Simulation summary

hydroxylated bixbyite In2O3(111) with 3.4 bridging OH/nm², reaction O-InCl2* + H2O → O-InCl(OH)* + HCl (co-reactant's ligand exchange; following O-H* + InCl3 → O-InCl2* + HCl; the grafted In is bonded to one O and one OH of the surface), in-plane supercell area 1.78 nm²
functional: r2SCAN+rVV10
remark: the saddle may be that of another motion
Bader atomic charge Q(In) of the reacting atom in the transition-state structure: 1.83 e
Bader atomic charge Q(Cl) of the reacting atom in the transition-state structure: -0.33 e
Bader atomic charge Q(O) of the reacting atom in the transition-state structure: -1.23 e
Bader atomic charge Q(H) of the reacting atom in the transition-state structure: 0.33 e